Simulation summary

We ran r²SCAN on the (101) face of Ag8 Al4 Tb1 (space group I4/mmm, tetragonal) and found that its surface energy is 1.15 J/m².
We ran r²SCAN on Ca4(CN2)N2 (space group Pnma) and found that its density is 2.70 g/cm³, its energy above competing phases is -11 meV/atom and its cohesive energy is 4.91 eV/atom.
When Al1 Ce1 Cu2 Ni2 (space group Cmmm, orthorhombic) is calculated with r²SCAN, the density is 7.66 g/cm³, the energy above competing phases is 23 meV/atom, the cohesive energy is 4.46 eV/atom and the states at Fermi level is 0.94 per eV per atom.
We ran r²SCAN on Al1 Co1 Fe6 (space group R-3m, rhombohedral) (elements: metals) and found that its energy of the cheapest swap of two unlike atoms is -0.13 eV.
When Ag1 K1 S3 Te1 (space group P2<sub>1</sub>/c, monoclinic) is calculated with DD-r²SCANH with spin-orbit coupling, the computed band gap is 3.11 eV. Experimentally, Ag1 K1 S3 Te1 (β) has a band gap of 2.4 eV.
We ran r²SCAN on the (310) face of Li1 N5 Ti4 (space group I4/m, tetragonal) and found that its work function is 3.17 eV.
We ran r²SCAN on Sr2Ni (space group C2/m) and found that its mean energy of a set of vacancies is 1.35 eV.
When Ag2HgSiSe4 (space group I-42m) is calculated with HSE06 with spin-orbit coupling where it matters, at 300 K, the density-of-states mass of the holes in HSE06 is 2.21 mₑ.
When Sc6MoO12 (space group R-3) is calculated with r²SCAN, the depth of the self-trapped hole's level is 1.98 eV, the hole self-trapping energy is 0.68 eV and the depth of the level of a hole self-trapped on O is 1.98 eV.
When Ga1 Li2 Rh1 (space group F-43m, cubic) is calculated with GGA-PBEsol, the formation energy is -0.46 eV per atom.
We ran r²SCAN on V4Al2CN (space group P-3m1) and found that its formation energy is -0.74 eV per atom.
We ran r²SCAN+rVV10 on As3 Ba6 O2 (space group I4/mmm, tetragonal) and found that its formation energy is -1.85 eV per atom.
We ran r²SCAN on Cl2 K2 O4 (space group P4/nmm, tetragonal) and found that its density is 1.95 g/cm³, its energy above competing phases is 102 meV/atom and its cohesive energy is 2.99 eV/atom.
We ran r²SCAN on the (010) face of Ca1 Cu1 In2 (space group Cmcm, orthorhombic) and found that its adsorption energy of whole CO2 in r2SCAN is -1.49 eV.
When Ca1 O2 Zn1 (space group P4/mmm, tetragonal) is calculated with r²SCAN, the computed band gap is 1.40 eV.
We ran r²SCAN+rVV10 on Cs2 Se2 (space group Pbam, orthorhombic) and found that its volume is 37.0 Å³ per atom.
We ran r²SCAN+rVV10 on Ga12 Mg1 Y4 (space group Im-3m, cubic) and found that its shear modulus is 37 GPa and its Young's modulus is 96 GPa.
When the (111) surface of Cu4Al (space group P213) is calculated with r²SCAN, the surface energy is 1.66 J/m².
When LiNiNbO4 (space group P4322) is calculated with r²SCAN+U, the volume is 11.0 Å³ per atom.
When the (010) surface of CeTmRu (space group Pnma) is calculated with r²SCAN, the surface energy is 1.16 J/m².
When Al2 Ge1 Te1 (space group I-42d, tetragonal) is calculated with HSEsol, the volume is 26.2 Å³ per atom.
When In31 N32 Zr1 (space group Pm-3m, cubic) is calculated with r²SCAN, the volume is 12.7 Å³ per atom.
We ran r²SCAN+rVV10 on As1 Ni5 Se2 (space group I4/mmm, tetragonal) and found that its bulk modulus is 55 GPa.
We ran the study of a defect (r²SCAN, against HSE06's band edges) on an interstitial C atom (C<sub>i</sub>) in Ni1 Si64 (space group R-3m, rhombohedral) and found that its defect's formation energy in mid-gap, under the growth that favours it is 3.45 eV and its interstitial's formation energy in mid-gap, from its element is 2.85 eV.
We ran r²SCAN on Cs2CaH4 (space group I4/mmm) and found that its shear modulus is 11 GPa and its Young's modulus is 26 GPa.
When the (221) face of A15 Zr<sub>3</sub>Au (space group Pm-3n, cubic) is calculated with r²SCAN, the work function is 3.50 eV.
When Y2MoO6 (space group P212121) is calculated with r²SCAN, the bulk modulus is 136 GPa.
When Cs1 I3 Sn1 (space group Pnma, orthorhombic) is calculated with HSE, the formation energy is -1.03 eV per atom.
When Al2 Mn1 (space group I4/mmm, tetragonal) is calculated with r²SCAN, the volume is 14.1 Å³ per atom.
We ran HSE on Mg2 O4 Si1 (space group Fd-3m, cubic) and found that its computed band gap is 7.02 eV. Experiment gives Mg2 O4 Si1 (forsterite, Pnma) a band gap of 8.8 eV (298 K, approximate value).
When the (210) face of orthorhombic PtSi (space group Pnma, orthorhombic) is calculated with r²SCAN+rVV10, the work function is 5.28 eV. As measured, PtSi (Pnma) has a work function of 5.4 eV (approximate mid-value of reported values).
When Ge12 N1 Sb6 Te24 (space group P1, triclinic) (non-spin-polarized) is calculated with r²SCAN+rVV10, the density is 6.10 g/cm³, the cohesive energy is 3.00 eV/atom and the states at Fermi level is 0.406 per eV per atom.